First-principles data

TlAsSe2 in R3m by GGA-PBEsol (remark: doubtful: the gap is so narrow that the bands may be inverted) -> m_e* 0.12 m0
RbGaPH in P3m1 by TASK -> m_e* 0.19 m0
InGa4Al3As8 in R3m by HSE06 -> m_e* 0.08 m0
FrCsBr2Cl2 in P-1 by r²SCAN -> m_e* 1.37 m0
AsSeCl in R3m by rev-vdW-DF2 -> m_e* 0.27 m0
Sn2Ge2STe3 in R3m by LDA -> m_e* 0.34 m0
RbCdP in P4/nmm by r²SCAN (remark: doubtful) -> m_e* 0.19 m0
C2SbO3 in C2/m by rVV10 (remark: doubtful: it relaxed to a cell whose proportions differ from the given one's by over 8%) -> m_e* 1.24 m0
MgZnHg2S4 in I-42m by TASK -> m_e* 0.21 m0
NaVCl6 in R-3 by r²SCAN (remark: doubtful) -> m_e* 3.76 m0
AuAlS2 in I-42d by LDA -> m_e* 0.16 m0
CsLi2Cl2I in P21/m by HSE06 -> m_e* 0.41 m0
KSc2NbO6 in C2/m by MGGAC (remark: doubtful) -> m_e* 1.68 m0
LaYTa2O8 in P2 by r²SCAN+D3(BJ) -> m_e* 1.68 m0
Sr2CdPbS4 in P2/m by LDA -> m_e* 0.24 m0
LiSc2BiO6 in R3 by BEEF-vdW -> m_e* 0.79 m0